{"formula": "Zn5MgO6", "sg": "P3m1", "case": "N substituting for O (site 2 of 6), site fraction 1/18", "xc": "GGA-PBEsol", "remark": "doubtful", "total spin moment ms of the cell [μ_B]": 0.362, "highest spin moment of any atom [μ_B]": 0.104}
{"formula": "La2Si3N4O3", "sg": "P-421m", "case": "(100) surface, 3.9 Å film", "xc": "vdW-DF-cx", "remark": "doubtful: it includes the strain energy of another functional's geometry", "specific surface energy [J m⁻²]": 1.91}
{"formula": "InGaAlP3", "sg": "P3m1", "xc": "LDA", "mh* (harmonic average over directions) [m0]": 0.207}
{"formula": "Mg2YB6", "sg": "P2/m", "case": "Hf substituting for Y, 1 in 4", "xc": "optB88-vdW", "remark": "doubtful: it includes the strain energy of another functional's geometry", "substitutional energy [eV]": -1.16}